Computed values

1. orthorhombic RbCsAu4AsP (#22): vdW-DF-cx (remark: doubtful: it includes the strain energy of another functional's geometry) ΔH_mix relative to RbCsAu4P2 (I-4m2) and RbCsAu4As2 (I-4m2) -1.043 meV atom⁻¹
2. orthorhombic Rb2Cs2Au8AsP3 (#21): HSE06 hybrid DFT (remark: doubtful: it includes the strain energy of another functional's geometry) ΔH_mix relative to RbCsAu4P2 (I-4m2) and RbCsAu4As2 (I-4m2) 0.770 meV atom⁻¹